Simulation summary

1. reaction Ru(cymene)(chd)* → Ru(cymene)* + chd* on Ru(0001), chd: 1,3-cyclohexadiene, cymene: p-cymene: harmonic transition-state theory on rev-vdW-DF2 (remark: this method missed its lab check on barriers; the path may rise further; only an estimate, as no saddle converged) log10 of the forward rate constant in s⁻¹ at 200 °C 1.4, log10 of the forward rate constant in s⁻¹ at 300 °C 3.4, log10 of the forward rate constant in s⁻¹ at 400 °C 4.9, log10(k_rev/s⁻¹) at 300 °C, per site at unit coverages -18.3, log10 of the reactive uptake coefficient per gas-surface collision at T = 300 °C 0.0
2. reaction Mo((CH3)3CN)(N(CH3)2)2* → Mo(N(CH3)2)2* + (CH3)3CN* on Mo(321): harmonic transition-state theory on r²SCAN+rVV10//rev-vdW-DF2 (remark: the same calculation in rev-vdW-DF2 missed its lab check on barriers) log10 of the forward rate constant in s⁻¹ at 200 °C 8.9, log10 of the forward rate constant in s⁻¹ at 300 °C 9.5, log10 of the forward rate constant in s⁻¹ at 400 °C 10.0, log10(k_rev/s⁻¹) at 300 °C, per site at unit coverages 1.0
3. reaction Ir(C2H4)2(Cp)* + O* → Ir(C2H4)2* + cyclo[CH(O)CHCHCHCH]* on Ir(211): harmonic transition-state theory on r²SCAN+rVV10//rev-vdW-DF2 (remark: the same calculation in rev-vdW-DF2 missed its lab check on barriers; only an estimate, as no saddle converged) log10 of the forward reaction rate per site in s⁻¹ at unit coverages and 200 °C 2.4, log10 of the forward reaction rate per site in s⁻¹ at unit coverages and 300 °C 4.7, log10 of the forward reaction rate per site in s⁻¹ at unit coverages and 400 °C 6.4, log10(k_rev/s⁻¹) at 300 °C, per site at unit coverages -6.9
4. reaction CHNH2* → NH2* + CH* on Mo/Si-terminated tetragonal MoSi2(110): harmonic transition-state theory on r²SCAN+rVV10//rev-vdW-DF2 (remark: the same calculation in rev-vdW-DF2 missed its lab check on barriers) log10 of the forward rate constant in s⁻¹ at 200 °C 8.1, log10 of the forward rate constant in s⁻¹ at 300 °C 9.1, log10 of the forward rate constant in s⁻¹ at 400 °C 9.7, log10(k_rev/s⁻¹) at 300 °C, per site at unit coverages -5.3
5. reaction Rh(acac)(CO)2* → Rh(CH3C(O)CHC(CH2)O)(CO)2* + H* on Rh(111) precovered with 23.5 B per nm², 1.57 nm² cell, acac: acetylacetonate: harmonic transition-state theory on optB88-vdW//rev-vdW-DF2 (remark: the same calculation in rev-vdW-DF2 missed its lab check on clean surfaces' barriers; the surface itself rearranges; the layer has a lower arrangement that the search missed; the barrier may be too high, as the path starts above the reactants' lowest state; the search may have missed a lower arrangement of the layer; may be too fast, as any rise to the separated fragments isn't counted) log10 of the forward rate constant in s⁻¹ at 200 °C -10.7, log10 of the forward rate constant in s⁻¹ at 300 °C -6.8, log10 of the forward rate constant in s⁻¹ at 400 °C -4.0